DFT results

ordered Si1.5Ge0.5C (P3m1, no. 156), point defect Sb_Ge, 1 in 4; PBEsol; length of lattice vector a: 3.319 Å; lattice parameter c: 8.914 Å; ⟨d_NN⟩ (dopant site, 3-fold coordination): 2.206 Å; relative change in volume per atom: 2.772 %